Within HSE06, CoCrCuS₄ (P222) (remark: doubtful: it includes the strain energy of another functional's geometry) is found to have a formation energy of -0.37 eV atom⁻¹. Cs4Sn3PbBr12 (I4/m) was studied in mBEEF (remark: doubtful: it includes the strain energy of another functional's geometry), where its formation energy equals -1.45 eV atom⁻¹. Within LDA, Ge₅S₃Se₃Sn (Cm) (remark: doubtful: it includes the strain energy of another functional's geometry) is found to have a formation energy of -0.37 eV atom⁻¹. Within PET-MAD-S 1.6 (machine-learned potential), BaHBr2 (P2/m) is found to have a formation energy of -2.00 eV atom⁻¹. Within rVV10, a sheet of BiTe2 (C2/m) (1 layer) is found to have a formation energy of 0.06 eV atom⁻¹. Nb8SnAu3C4 (Imm2) was studied in r2SCAN, where its formation energy equals -0.53 eV atom⁻¹. Within r2SCAN+SOC, Ag₄Cu (Pmmm) (remark: doubtful: it includes the strain energy of another functional's geometry) is found to have a formation energy of 0.07 eV atom⁻¹. Mo₂NbSe₅Te₃Ti (Pm) was studied in rev-vdW-DF2, where its formation energy equals -0.62 eV atom⁻¹. Within optPBE-vdW, CdGa₃Pd₈ (P1) (remark: doubtful: it includes the strain energy of another functional's geometry) is found to have a formation energy of -0.48 eV atom⁻¹. BaPt3As (Cmcm) was studied in MACE-MPA-0 (machine-learned potential), where its formation energy equals -0.64 eV atom⁻¹. Na₆OTe₂ (P-3m1) was studied in MACE-MPA-0 (machine-learned potential), where its formation energy equals -1.05 eV atom⁻¹. SrAu2SnSeS3 (P1) was studied in PET-MAD-S 1.6 (machine-learned potential), where its formation energy equals -0.81 eV atom⁻¹.